Simulation summary

RbNaB2Br8 (space group R-3)
functional: r²SCAN+rVV10
calculated direct band gap: 5.22 eV

CsPb(HF2)3 (space group R-3)
functional: HSE06 hybrid DFT
calculated direct band gap: 6.84 eV
calculated SOC-corrected band gap: 5.87 eV
calculated smallest direct gap including spin–orbit coupling (SOC): 5.87 eV

KCeIn2Br6 (space group R3)
functional: HSE06 hybrid DFT
calculated direct band gap: 3.97 eV

Ag5HgSbO6 (space group P-31c)
functional: HSE06 hybrid DFT
calculated direct band gap: 0.67 eV
calculated SOC-corrected band gap: 0.64 eV
calculated smallest direct gap including spin–orbit coupling (SOC): 0.64 eV

Rb2LiNbS4 (space group Fddd)
functional: r²SCAN+rVV10
calculated direct band gap: 2.59 eV

AuPuO5 (space group P-1)
functional: HSE06 hybrid DFT
calculated direct band gap: 1.62 eV

Tl2(IO3)3 (space group P-1)
functional: r2SCAN meta-GGA
calculated direct band gap: 2.37 eV
calculated SOC-corrected band gap: 2.26 eV

BaAg2Te2 (space group P-3m1)
functional: HSE06 hybrid DFT
calculated direct band gap: 1.81 eV
calculated SOC-corrected band gap: 1.56 eV
calculated smallest direct gap including spin–orbit coupling (SOC): 1.56 eV